{"formula": "Cd3BeTe4", "sg": "I-42m", "case": "(103) surface", "xc": "r2SCAN+rVV10", "surface energy per unit area [J/m²]": 0.6}